Computed values

Crystal & Space group & System & Method & Remark & Result \\
\hline
amorphous In2O3 & - & In atom (with a share of the trapped electrons; neighbours O at 2.19, 2.21, 2.32, 2.36 and 2.38 Å; nearest metal In at 2.89 Å; 3.18 Å from the defect) at interstitial H (charge -1; as a hydroxyl; nearest metals In at 2.7 Å, In at 2.7 Å, In at 2.8 Å, In at 3.0 Å and In at 3.1 Å) & r2SCAN & a learned potential made the glass; it may ionize in a larger cell; metals trap two of the electrons, and in HSE06 such forms are almost never as stable as charge +1 & sphere-projected s population difference for the same atom (defective minus defect-free) 0.11 \\
gas-phase reaction CH2C(OH)CHCO → CH2CCCO + H2O & - & - & optB88-vdW//PBE0-D3(BJ) & not checked against measurements & heat of reaction, ΔH, at 298 K 112.6 kJ mol⁻¹ \\
gaseous MoH(CO)2 & - & name: dicarbonylhydridomolybdenum & ωB97M-V without VV10//ωB97X-D3(BJ) & - & magnitude of the dipole moment 5.75 D \\
In solute at the (101̄2)[12̄10] symmetrical tilt grain boundary in hcp Ru & - & one solute per 0.69 nm² of boundary area & PBEsol & only its sign in r2SCAN was checked against measurements & free-surface minus interface segregation energy per solute atom (Rice-Wang, negative = embrittling), with the solute at its as-cleaved surface site -0.78 eV \\
amorphous InGaZnO_x (In/Ga/Zn molar ratio 1/2/1) & - & In atom (bonded to 5 O; 3.83 Å from the defect) at an O vacancy holding one H (charge +1; as H on metal; the missing O was bonded to 1 In and 2 Ga; nearest metals Ga at 1.8 Å, In at 1.9 Å, Ga at 2.2 Å, Ga at 3.6 Å and Ga at 3.7 Å) & r2SCAN & not checked against measurements; a learned potential made the glass; includes a lasting rearrangement of the glass; without the cell's charged background, about 0.2 eV higher per unit of positive charge; with the core hole its sign may differ & In 1s binding energy shift in the initial-state approximation, relative to the In mean in the pristine film 0.01 eV; initial-state In 1s core-level binding energy shift relative to the same atom in the defect-free structure -0.02 eV \\
Mo(110)/a-Al₂O₃/Mo(110) & - & O atom (bonded to 3 Al at 1.76 to 1.82 Å; 4.9 Å into the amorphous Al2O3 from the electrode's outer plane) in a stack & r2SCAN ΔSCF & atoms' shifts narrowly missed their lab check; one small model of the interface; the stack has a lower, rebuilt form; the oxide's binding energies are probably too high & XPS binding energy of O 1s with respect to the Fermi level, calibrated to a single experimental line 532.16 eV \\
Si(111) whose top-layer Si atoms each carry one H & - & etch step (*Si)GeBr3 → *SiBr + GeBr2(g) (GeBr2 leaving), periodic surface cell, 1.15 nm² in area & r2SCAN+rVV10 & - & change in zero-point energy from initial state to transition state -0.02 eV; zero-point vibrational energy correction to the reaction energy, final state the separated products -0.03 eV \\
niobium boride Nb₅B₆ & Cmmm & - & rev-vdW-DF2 & not checked against measurements & ΔHf -0.80 eV per atom \\
Al(CH₃CH(CH₂)CH₃)2 on the Al/Ir-terminated IrAl(110) surface & - & - & r2SCAN+rVV10//rev-vdW-DF2 & the same calculation in rev-vdW-DF2 missed its lab check & formation energy referenced to solid Al and gas-phase CH₄ and H₂ 3.25 eV \\
reactant complex of the gas-phase reaction Hf(CH3)2Cp2 + Si(OH)2(OSiH3)2 → Hf(OSi(OH)(OSiH3)2)(CH3)Cp2 + CH4 & - & singlet; second reactant: a molecular model of a geminal silanol; surface modeled: silica & ωB97M-V//ωB97X-D3(BJ) & not checked against measurements & relative enthalpy at 298 K (vs. separated reactants) -30.6 kJ mol⁻¹ \\
amorphous InGaZnO_x (In/Ga/Zn molar ratio 4/1/1) & - & In atom (neighbours O at 2.16, 2.18, 2.32, 2.33 and 2.38 Å; H at 1.75 Å; nearest metal In at 3.20 Å; 1.75 Å from the defect) at interstitial H (charge -1; as H on metal; nearest metals In at 1.7 Å, In at 2.1 Å, In at 3.1 Å, Ga at 3.2 Å and Ga at 3.4 Å) & LAK on r2SCAN geometries & such values missed their lab check, which had only other elements; a learned potential made the glass; usually not the lowest form at this charge & ¹¹⁵In nuclear quadrupole coupling constant (C_Q) -376 MHz; ηQ 0.56 \\
the aqueous cleavage of the Ge-Si bond of GeH(SiH3)2-SiH3 (a cluster model of SiGe) by water & - & 3 further explicit waters, in pure water, an alternative to the lowest path found, direct path with no adduct & ωB97M-V/SMD//B3LYP-D4 & this method missed its lab check; rough, as a constrained structure stands in for a saddle; ωB97M-V's barriers for Ge and SiGe are far above those from measured etch rates & Δ‡G at 25 °C (greatest increase from the reactants or any preceding local minimum) 208.0 kJ mol⁻¹ \\
niobium disilicide (NbSi₂) & P6₂22 & silicon atoms randomly occupying niobium lattice sites, 3.2 defects per 100 lattice sites, i.e. 10% of the Nb sublattice & PBEsol & many defects may have changed form on relaxing & rms displacement u_rms of atoms from their lattice sites 0.13 angstrom; largest principal strain against the perfect crystal at equal volume (in any cell, uncertain by up to 2 points) 0.5 % \\
Ni at the coincidence interface of Cu(111) with Ti-terminated TiN(111) & - & substituting on the most open Cu site, one solute atom per 0.66 nm², matched at 4:3 surface cells, rotated by 30°, TiN strained by -2.4% and -2.4% & r2SCAN & not checked against measurements; an idealized interface, with no sites tried inside the TiN & E_seg vs. substitutional solute in bulk Cu (E_seg < 0: segregation favored) -0.24 eV \\
addition reaction OsO₄ + NH₃ → OsO₃(NH₂)(OH) in the gas phase & - & - & ωB97X-D3(BJ) & - & molar reaction entropy ΔrS at T = 298 K and p = 1 bar -123.7 J/(mol K); zero-point vibrational energy contribution to the heat of reaction 8.3 kJ mol⁻¹ \\
reaction Al(CH3CH(CH2)CH3)(iPr-amd)* → Al(iPr-amd)* + CH3CH(CH2)CH3* on Al/Ni-terminated NiAl(110) & - & iPr-amd: N,N'-diisopropylacetamidinate & r2SCAN+rVV10//rev-vdW-DF2 & the same calculation in rev-vdW-DF2 missed its lab check & intrinsic activation energy of the surface step, from the adsorbed reactant 0.64 eV \\
gas-phase reaction Si(nBu)(OMe)3 → SiH(OMe)3 + C4H8 & - & C4H8: 1-butene & r2SCAN-D4//PBE0-D3(BJ) & not checked against measurements & ΔrH(298 K) 130.8 kJ mol⁻¹ \\
InGaZnO₄ in the amorphous phase & - & O atom (neighbours Zn at 2.02 Å (which has 4 O), In at 2.20 Å (6 O), In at 2.23 Å (5 O), In at 2.31 Å (6 O); 2.59 Å from the defect) at an O vacancy holding one H (charge -1; as H on metal; the missing O was bonded to 2 In and 2 Zn; nearest metals In at 2.0 Å, Zn at 2.0 Å, In at 2.5 Å, Zn at 2.8 Å and Ga at 3.6 Å) & LAK on r2SCAN geometries & such values missed their lab check; a learned potential made the glass; it may ionize in a larger cell; metals trap two of the electrons, and in HSE06 such forms are almost never as stable as charge +1 & oxygen-17 quadrupolar coupling C_Q 1.62 MHz; ηQ 0.65 \\
β-trisilicon tetranitride & - & Cr(Si) center, charge -1, spin 3/2, about Cs symmetry, nucleus: N with 2 Si at 1.70 Å and 1 Cr at 1.89 Å, 1.89 Å from the atom with the most spin & PBEsol on HSE06 geometries & - & isotropic part of the nitrogen-14 hyperfine tensor -4.67 MHz; axial part b of the ¹⁴N hyperfine interaction (A∥ = a_iso + 2b) -0.29 MHz; CQ(¹⁴N) -1.34 MHz; spin density integrated over the atom's Voronoi cell 0.034 electrons \\
CH2NH adsorbed on Ir(111) & - & - & optB88-vdW//rev-vdW-DF2 & the same calculation in rev-vdW-DF2 missed its lab check on binding energies & ΔG_ads (harmonic approximation, 200 °C, 10 Pa) -0.42 eV; ΔG_ads (harmonic approximation, 300 °C, 10 Pa) -0.14 eV; ΔG_ads (harmonic approximation, 400 °C, 10 Pa) 0.14 eV \\
gas-phase reaction HfCpCl3 + cyclo[NHSiH2NHSiH2] → Hf(cyclo[NSiH2NHSiH2])Cl3 + CpH & - & second reactant: a molecular model of a silazane ring of two Si; surface modeled: silicon nitride & transition-state theory with Eckart tunneling on ωB97M-V//ωB97X-D3(BJ) & not checked against measurements; a structure keeps a stray imaginary mode & log10(k∞/cm³ molecule⁻¹ s⁻¹) at 100 °C -31.4; log10(k∞/cm³ molecule⁻¹ s⁻¹) at 200 °C -28.2; log10(k∞/cm³ molecule⁻¹ s⁻¹) at 300 °C -26.0; log10(k∞/cm³ molecule⁻¹ s⁻¹) at 400 °C -24.5 \\
hydroxylated anatase TiO₂ (001) (4.7 terminal OH nm⁻²) loaded with 0.8 HF nm⁻² & - & periodic surface cell, 1.28 nm² in area & RPBE//r2SCAN+rVV10 & a rebuilt layer, which a real surface needn't reach & shift of the vacuum level from the unmodified surface, relative to the potential deep in the slab -0.16 eV \\
gas-phase dissociation MoCpCl → MoCl + Cp & - & - & CCSD(T)//ωB97X-D3(BJ) & not checked against measurements & bond dissociation energy (BDE) at 0 K 4.04 eV \\
intralayer C interstitial in free-standing monolayer 1T-SnS₂ & - & - & r2SCAN+rVV10 & depends on the cell's size; the same atoms are lower as another defect; not checked against measurements & binding energy of the free neutral atom to the sheet (positive if bound) 3.85 eV \\